rhombohedral Be<sub>2</sub>LiBO<sub>3</sub>F<sub>2</sub> in R32
functional: PBEsol
lowest ω<sub>opt</sub>(Γ) (< 0 if imaginary): -240.4 cm^-1
average ε<sub>∞</sub>: 2.424
static refractive index n(0) averaged over directions: 1.557
signed birefringence (n<sub>ε</sub> − n<sub>ω</sub>): -0.080

trigonal ZrTe<sub>2</sub> in P-3m1, +1.5% biaxial strain in (0001), no Poisson relaxation
functional: PBE+D3(BJ)
lowest ω<sub>opt</sub>(Γ) (< 0 if imaginary): 100.0 cm^-1